Calculations on a sheet of In3Se2S with PBEsol+D3(BJ) (remark: doubtful) yield an ionization potential of 6.00 eV. Calculations on the (010) surface of Ge3SSeTe [Cm] (5.9 Å film) with DFT-PBEsol yield an ionization potential of 4.78 eV. With HSEsol, we obtain for neutral chromium on the silicon site (CrSi) in a sheet of CrSiTe3 (30-atom cell) (remark: doubtful) an ionization potential of 5.61 eV. With rev-vdW-DF2, we obtain for a sheet of rhombohedral PbHgSe2 [R3m, No. 160] (2 layers) (remark: doubtful) an ionization potential of 6.01 eV. Calculations on a (11-20) film of LiGaTe2 (about 11 Å thick (on the ordered crystal's own axes), with S for the outermost Te) with DFT-PBE yield an ionization potential of 5.20 eV. With DFT-PBEsol, we obtain for orthorhombic CdSnO3(001) [Pnma, No. 62] (8.2 Å film) an ionization potential of 6.66 eV. Calculations on a sheet of orthorhombic PbSe [Cmcm, No. 63] (2 layers) with DFT-PBE yield an ionization potential of 4.42 eV. With DFT (LDA), we obtain for a neutral O vacancy in a sheet of ZnH2O2 (35-atom cell) (remark: doubtful) an ionization potential of 3.88 eV.